DFT results

BaMg3GeN4 (space group Cm), at 300 K / r2SCAN meta-GGA / wavenumber below which modes carry 50% of the heat in a polycrystal with 100 nm grains: 113 cm^-1 / wavenumber below which modes carry 90% of the heat in a polycrystal with 100 nm grains: 337 cm^-1
BaAl2Te2Se2 (space group Cccm), at 600 K / r²SCAN+rVV10 / wavenumber below which modes carry 50% of the heat in a polycrystal with 100 nm grains: 39 cm^-1 / wavenumber below which modes carry 90% of the heat in a polycrystal with 100 nm grains: 317 cm^-1
Ca10(PO4)6Te (space group P-3), at 300 K / r2SCAN meta-GGA / wavenumber below which modes carry 50% of the heat in a polycrystal with 100 nm grains: 73 cm^-1 / wavenumber below which modes carry 90% of the heat in a polycrystal with 100 nm grains: 240 cm^-1
zinc chromite (space group Fd-3m), at 600 K / r²SCAN+U / wavenumber below which modes carry 50% of the heat in a polycrystal with 100 nm grains: 112 cm^-1 / wavenumber below which modes carry 90% of the heat in a polycrystal with 100 nm grains: 274 cm^-1
Mg(VO)2(PO4)2 (space group C2/m), at 600 K / r²SCAN+U / wavenumber below which modes carry 50% of the heat in a polycrystal with 100 nm grains: 105 cm^-1 / wavenumber below which modes carry 90% of the heat in a polycrystal with 100 nm grains: 427 cm^-1
AgGaCr4Se8 (space group F-43m), at 600 K / r2SCAN meta-GGA / wavenumber below which modes carry 50% of the heat in a polycrystal with 100 nm grains: 46 cm^-1 / wavenumber below which modes carry 90% of the heat in a polycrystal with 100 nm grains: 119 cm^-1
Sc4N2Se3 (space group C2/m), at 600 K / r2SCAN meta-GGA / wavenumber below which modes carry 50% of the heat in a polycrystal with 100 nm grains: 110 cm^-1 / wavenumber below which modes carry 90% of the heat in a polycrystal with 100 nm grains: 378 cm^-1
Ac2(CN2)S2 (space group C2/m), at 600 K / r2SCAN meta-GGA / wavenumber below which modes carry 50% of the heat in a polycrystal with 100 nm grains: 55 cm^-1 / wavenumber below which modes carry 90% of the heat in a polycrystal with 100 nm grains: 113 cm^-1
GaSe2 (space group P1), at 600 K / r²SCAN+rVV10 / wavenumber below which modes carry 50% of the heat in a polycrystal with 100 nm grains: 46 cm^-1 / wavenumber below which modes carry 90% of the heat in a polycrystal with 100 nm grains: 97 cm^-1
Sm3WO6(BO3) (space group P63), at 600 K / r2SCAN meta-GGA / wavenumber below which modes carry 50% of the heat in a polycrystal with 100 nm grains: 53 cm^-1 / wavenumber below which modes carry 90% of the heat in a polycrystal with 100 nm grains: 228 cm^-1
MgZn2BeO4 (space group I-42m), at 300 K / r2SCAN meta-GGA / wavenumber below which modes carry 50% of the heat in a polycrystal with 100 nm grains: 115 cm^-1 / wavenumber below which modes carry 90% of the heat in a polycrystal with 100 nm grains: 267 cm^-1
Zn2AlO2N (space group Cmc21), at 600 K / r2SCAN meta-GGA / wavenumber below which modes carry 50% of the heat in a polycrystal with 100 nm grains: 87 cm^-1 / wavenumber below which modes carry 90% of the heat in a polycrystal with 100 nm grains: 188 cm^-1
CaZn2WN4 (space group Pmn21), at 600 K / r2SCAN meta-GGA / wavenumber below which modes carry 50% of the heat in a polycrystal with 100 nm grains: 65 cm^-1 / wavenumber below which modes carry 90% of the heat in a polycrystal with 100 nm grains: 153 cm^-1
KBiTe2 (space group R-3m), at 300 K / r²SCAN+rVV10 / wavenumber below which modes carry 50% of the heat in a polycrystal with 100 nm grains: 47 cm^-1 / wavenumber below which modes carry 90% of the heat in a polycrystal with 100 nm grains: 99 cm^-1
Ca3Sn2S7 (space group P63), at 300 K / r²SCAN+rVV10 / wavenumber below which modes carry 50% of the heat in a polycrystal with 100 nm grains: 45 cm^-1 / wavenumber below which modes carry 90% of the heat in a polycrystal with 100 nm grains: 112 cm^-1
Ba2OTe (space group Cmcm), at 300 K / r²SCAN+rVV10 / wavenumber below which modes carry 50% of the heat in a polycrystal with 100 nm grains: 57 cm^-1 / wavenumber below which modes carry 90% of the heat in a polycrystal with 100 nm grains: 259 cm^-1
Cu2CrSe4 (space group I-42m), at 600 K / r²SCAN+rVV10 / wavenumber below which modes carry 50% of the heat in a polycrystal with 100 nm grains: 47 cm^-1 / wavenumber below which modes carry 90% of the heat in a polycrystal with 100 nm grains: 116 cm^-1
cristobalite-type phosphoryl nitride (space group I212121), at 600 K / r2SCAN meta-GGA / wavenumber below which modes carry 50% of the heat in a polycrystal with 100 nm grains: 166 cm^-1 / wavenumber below which modes carry 90% of the heat in a polycrystal with 100 nm grains: 407 cm^-1
MgGa2Te4 (space group I-42m), at 600 K / r²SCAN+rVV10 / wavenumber below which modes carry 50% of the heat in a polycrystal with 100 nm grains: 43 cm^-1 / wavenumber below which modes carry 90% of the heat in a polycrystal with 100 nm grains: 80 cm^-1
neodymium oxysulphide (space group P-3m1), at 300 K / r2SCAN meta-GGA / wavenumber below which modes carry 50% of the heat in a polycrystal with 100 nm grains: 88 cm^-1 / wavenumber below which modes carry 90% of the heat in a polycrystal with 100 nm grains: 178 cm^-1
Rb2K2BeAs2 (space group R-3m), at 300 K / r²SCAN+rVV10 / wavenumber below which modes carry 50% of the heat in a polycrystal with 100 nm grains: 37 cm^-1 / wavenumber below which modes carry 90% of the heat in a polycrystal with 100 nm grains: 80 cm^-1
olivine-type Mn2SiS4 (space group Pnma), at 300 K / r2SCAN meta-GGA / wavenumber below which modes carry 50% of the heat in a polycrystal with 100 nm grains: 57 cm^-1 / wavenumber below which modes carry 90% of the heat in a polycrystal with 100 nm grains: 146 cm^-1
MgNi3F8 (space group R-3m), at 300 K / r²SCAN+U+rVV10 / wavenumber below which modes carry 50% of the heat in a polycrystal with 100 nm grains: 102 cm^-1 / wavenumber below which modes carry 90% of the heat in a polycrystal with 100 nm grains: 240 cm^-1
herderite (CaBe(PO4)F), at 600 K / r2SCAN meta-GGA / wavenumber below which modes carry 50% of the heat in a polycrystal with 100 nm grains: 94 cm^-1 / wavenumber below which modes carry 90% of the heat in a polycrystal with 100 nm grains: 496 cm^-1
Co2Ge (space group Pnma), at 300 K / r2SCAN meta-GGA / wavenumber below which modes carry 50% of the heat in a polycrystal with 100 nm grains: 101 cm^-1 / wavenumber below which modes carry 90% of the heat in a polycrystal with 100 nm grains: 221 cm^-1
Tm6UO12 (space group R-3), at 600 K / r2SCAN meta-GGA / wavenumber below which modes carry 50% of the heat in a polycrystal with 100 nm grains: 56 cm^-1 / wavenumber below which modes carry 90% of the heat in a polycrystal with 100 nm grains: 269 cm^-1
Hf3O3N2 (space group Cmcm), at 600 K / r2SCAN meta-GGA / wavenumber below which modes carry 50% of the heat in a polycrystal with 100 nm grains: 81 cm^-1 / wavenumber below which modes carry 90% of the heat in a polycrystal with 100 nm grains: 247 cm^-1
cadmium(II) sulfide (space group Pmmn), at 300 K / r²SCAN+rVV10 / wavenumber below which modes carry 50% of the heat in a polycrystal with 100 nm grains: 40 cm^-1 / wavenumber below which modes carry 90% of the heat in a polycrystal with 100 nm grains: 107 cm^-1
CuGaAlO4 (space group P4122), at 300 K / r2SCAN meta-GGA / wavenumber below which modes carry 50% of the heat in a polycrystal with 100 nm grains: 97 cm^-1 / wavenumber below which modes carry 90% of the heat in a polycrystal with 100 nm grains: 197 cm^-1
CuSiAsS (space group R3m), at 300 K / r2SCAN meta-GGA / wavenumber below which modes carry 50% of the heat in a polycrystal with 100 nm grains: 80 cm^-1 / wavenumber below which modes carry 90% of the heat in a polycrystal with 100 nm grains: 147 cm^-1
RbSc5Te8 (space group C2/m), at 300 K / r²SCAN+rVV10 / wavenumber below which modes carry 50% of the heat in a polycrystal with 100 nm grains: 55 cm^-1 / wavenumber below which modes carry 90% of the heat in a polycrystal with 100 nm grains: 198 cm^-1
monoclinic aluminium niobate, at 300 K / r2SCAN meta-GGA / wavenumber below which modes carry 50% of the heat in a polycrystal with 100 nm grains: 110 cm^-1 / wavenumber below which modes carry 90% of the heat in a polycrystal with 100 nm grains: 307 cm^-1